Computed values

| compound | system | method | remark | result |
|---|---|---|---|---|
| amorphous oxide with a metal composition of In:Ga:Zn = 2:1:3 | Zn atom (neighbours O at 1.93, 1.93, 1.97 and 2.00 Å; nearest metal Zn at 2.82 Å; 3.79 Å from the defect) at interstitial H (charge +1; as a hydroxyl; nearest metals Zn at 2.3 Å, Zn at 2.4 Å, Ga at 2.5 Å, In at 2.9 Å and In at 2.9 Å) | HSE06 on r2SCAN geometries | such values missed their lab check; a learned potential made the glass | C_Q (e²qQ/h) of ⁶⁷Zn 13.1 MHz; quadrupolar asymmetry 0.60 |
| underdense amorphous InGaZnO4 of density 4.75 g/cm³ | Zn atom (bonded to 3 O at 1.84 to 1.99 Å), defect-free, melt-quenched sample 6 | HSE06 on r2SCAN geometries | such values missed their lab check; a learned potential made the glass | C_Q (e²qQ/h) of ⁶⁷Zn 51.5 MHz |
| amorphous oxide with a metal composition of In:Ga:Zn = 1:3:6 | Zn atom (bonded to 4 O; 2.94 Å from the defect) at an O vacancy (charge +2; the missing O was bonded to 1 In and 2 Zn; nearest metals In at 2.3 Å, Zn at 2.6 Å, Zn at 2.9 Å, Zn at 2.9 Å and Zn at 3.1 Å) | HSE06 on r2SCAN geometries | such values missed their lab check; a learned potential made the glass | C_Q (e²qQ/h) of ⁶⁷Zn -16.2 MHz |
| a-In-Zn-O (cation ratio In:Zn = 1:2) | Zn atom (bonded to 4 O at 1.92 to 2.10 Å), defect-free, melt-quenched sample 2 | DFT (r2SCAN) | such values missed their lab check; a learned potential made the glass | C_Q (e²qQ/h) of ⁶⁷Zn 25.0 MHz; quadrupolar asymmetry 0.89 |
| a-Ga-Zn-O (cation ratio Ga:Zn = 1:2) | Zn atom (bonded to 4 O; 2.94 Å from the defect) at an O vacancy holding one H (charge -1; as H on metal; the missing O was bonded to 4 Zn; nearest metals Zn at 1.6 Å, Zn at 1.8 Å, Zn at 1.9 Å, Zn at 2.1 Å and Zn at 2.9 Å) | LAK on r2SCAN geometries | such values missed their lab check; a learned potential made the glass; it may ionize in a larger cell; metals trap two of the electrons, and in HSE06 such forms are almost never as stable as charge +1 | C_Q (e²qQ/h) of ⁶⁷Zn 19.1 MHz |
| amorphous oxide with a metal composition of In:Ga:Zn = 1:2:1 | Zn atom (bonded to 4 O; 3.78 Å from the defect) at an O vacancy holding one H (charge -1; as H on metal; the missing O was bonded to 1 In, 2 Ga and 1 Zn; nearest metals Ga at 1.6 Å, In at 1.8 Å, Ga at 2.1 Å, Zn at 2.6 Å and Zn at 3.6 Å) | DFT (r2SCAN) | such values missed their lab check; a learned potential made the glass; metals trap two of the electrons, and in HSE06 such forms are almost never as stable as charge +1 | C_Q (e²qQ/h) of ⁶⁷Zn -22.9 MHz; quadrupolar asymmetry 0.44 |
| amorphous oxide with a metal composition of In:Ga:Zn = 3:1:2 | Zn atom (bonded to 4 O; 3.76 Å from the defect) at an O vacancy holding one H (charge +1; as H on metal; the missing O was bonded to 3 In; nearest metals In at 2.0 Å, In at 2.3 Å, In at 2.5 Å, Zn at 3.6 Å and In at 3.7 Å) | LAK on r2SCAN geometries | such values missed their lab check; a learned potential made the glass | C_Q (e²qQ/h) of ⁶⁷Zn 26.5 MHz |
| a-Ga-Zn-O (cation ratio Ga:Zn = 1:5) | Zn atom (bonded to 4 O; 3.49 Å from the defect) at an O vacancy holding one H (charge +1; as H on metal; the missing O was bonded to 2 Ga and 1 Zn; nearest metals Ga at 1.7 Å, Zn at 1.8 Å, Ga at 3.0 Å, Zn at 3.5 Å and Zn at 3.5 Å) | HSE06 on r2SCAN geometries | such values missed their lab check; a learned potential made the glass; includes a lasting rearrangement of the glass | C_Q (e²qQ/h) of ⁶⁷Zn -28.3 MHz |
| amorphous oxide with a metal composition of In:Ga:Zn = 5:1:6 | Zn atom (bonded to 5 O at 1.96 to 2.40 Å), defect-free, melt-quenched sample 1 | HSE06 on r2SCAN geometries | such values missed their lab check; a learned potential made the glass | C_Q (e²qQ/h) of ⁶⁷Zn -17.4 MHz |
| a-Ga-Zn-O (cation ratio Ga:Zn = 1:1) | Zn atom (bonded to 4 O; 2.94 Å from the defect) at an O vacancy holding one H (charge +1; as H on metal; the missing O was bonded to 2 Ga and 2 Zn; nearest metals Ga at 1.8 Å, Zn at 2.0 Å, Ga at 2.5 Å, Zn at 2.7 Å and Zn at 2.9 Å) | LAK on r2SCAN geometries | such values missed their lab check; a learned potential made the glass; the sign means little, as η is near 1 | C_Q (e²qQ/h) of ⁶⁷Zn -31.1 MHz |
| amorphous In-Ga-Zn oxide (In:Ga:Zn = 1:1:2) | Zn atom (bonded to 4 O; to 5 O without the defect; 2.99 Å from the defect) at interstitial H (charge -1; as H on metal; nearest metals In at 1.8 Å, In at 2.0 Å, In at 2.9 Å, Zn at 3.0 Å and Zn at 3.0 Å) | LAK on r2SCAN geometries | such values missed their lab check; a learned potential made the glass; usually not the lowest form at this charge; includes a lasting rearrangement of the glass; the sign means little, as η is near 1 | C_Q (e²qQ/h) of ⁶⁷Zn 10.9 MHz |
| amorphous In-Ga-Zn oxide (In:Ga:Zn = 2:3:1) | Zn atom (bonded to 3 O and 1 H; to 4 O without the defect; 2.25 Å from the defect) at an O vacancy holding two H (charge 0; as two H on metals; the missing O was bonded to 2 In, 1 Ga and 1 Zn; nearest metals In at 1.8 Å, Ga at 2.1 Å, Zn at 2.4 Å, In at 2.4 Å and In at 3.4 Å) | DFT (r2SCAN) | such values missed their lab check; a learned potential made the glass | C_Q (e²qQ/h) of ⁶⁷Zn 43.7 MHz; quadrupolar asymmetry 0.64 |